Simulation summary

1. missing oxygen atom in amorphous In-Ga-Zn oxide with In, Ga and Zn in the atomic ratio 5:1:6, 162-atom model no. 2, E_F = E_CBM, chemical potential from ½O2: HISS (remark: a learned potential made the glass; not checked against measurements; corrected for the glass's own relaxation) formation energy at the most stable site (charge +2) 2.39 eV
2. H_i in low-density a-InGaZnO4 (ρ = 5.24 g/cm³), 168-atom model no. 3, E_F = E_CBM, chemical potential from ½H2: HSE06 (relaxed in HSE06) (remark: a learned potential made the glass; not checked against measurements) formation energy at the most stable site (charge +1) -1.12 eV, formation energy at the most stable site (charge -1, counting only the hydride at -1) 0.15 eV, formation energy at the most stable site (charge -1, as a hydroxyl beside two trapped electrons) -0.77 eV
3. an O vacancy in amorphous In-Ga-Zn oxide (In:Ga:Zn = 2:1:3), mean over samples, Fermi level at the conduction band minimum, against ½O2: hybrid DFT (HSE06) (remark: a learned potential made the glass; not checked against measurements) formation energy at the most stable site (charge +2) 1.57 eV, formation energy at the most stable site (charge 0) 2.48 eV
4. H_i defect in amorphous In-Ga-Zn oxide, cation ratio In:Ga:Zn = 1:3:2, 168-atom model no. 2, E_F = E_CBM, chemical potential from ½H2: DFT (r2SCAN) (remark: a learned potential made the glass; not checked against measurements; the trap may ionise in a larger cell; includes a lasting rearrangement of the glass) formation energy at the most stable site (charge -1, as a hydroxyl beside two trapped electrons) 0.46 eV
5. H interstitial in amorphous In-Zn-O (In:Zn = 1:5), 150-atom model no. 4, E_F = E_CBM, chemical potential from ½H2: DD-PBE0 (remark: a learned potential made the glass; not checked against measurements) formation energy at the most stable site (charge +1) -0.82 eV, formation energy at the most stable site (charge -1, counting only the hydride at -1) 0.35 eV
6. missing oxygen atom in amorphous In-Ga-Zn oxide with In, Ga and Zn in the atomic ratio 2:3:1, 174-atom model no. 4, E_F = E_CBM, chemical potential from ½O2: DD-PBE0 (remark: a learned potential made the glass; not checked against measurements; corrected for the glass's own relaxation) formation energy at the most stable site (charge +2) 3.32 eV
7. an O vacancy in amorphous In-Zn oxide (In:Zn = 2:1), 168-atom sample no. 2, Fermi level at the conduction band minimum, against ½O2: DD-PBE0 (remark: a learned potential made the glass; not checked against measurements) formation energy at the most stable site (charge +2) 1.63 eV, formation energy at the most stable site (charge 0) 2.47 eV
8. H interstitial in amorphous Ga2O3, averaged across samples, E_F at the CBM, relative to half the H2 energy: DD-PBE0 (remark: a learned potential made the glass; not checked against measurements) formation energy at the most stable site (charge +1) 0.30 eV, formation energy at the most stable site (charge -1, counting only the hydride at -1) -0.43 eV